* triclinic AlPdF6 (110) surface [P-1]: DFT-r2SCAN CO bond distance in the adsorbed state 1.119 angstrom